Computed values

| compound | system | functional | net spin on all the Mn atoms [electrons] | net spin on all the O atoms [electrons] | net spin on all the Ti atoms [electrons] |
|---|---|---|---|---|---|
| anatase TiO2 | manganese at the titanium position (Mn(Ti)), q = -2, S = 5/2, near-D2d symmetry | PBEsol on HSE06 geometries | 4.25 | 0.33 | 0.42 |